{"compound": "Mg substituting for Al at the (211) twin boundary in θ-CuAl2", "system": "1.36 solute atoms per nm²", "method": "PBEsol", "remark": "not checked against measurements; may include another fault beside the boundary", "segregation energy relative to the equivalent site in bulk CuAl₂ (negative if bound), most stable site [eV]": -0.28}